DFT results

orthorhombic BaSrCdBr6 (Imm2) | RS-DDH+SOC | calculated Eg: 3.99 eV
rhombohedral Pb4HgS2Se3 (R3m) | HSE | calculated Eg: 1.27 eV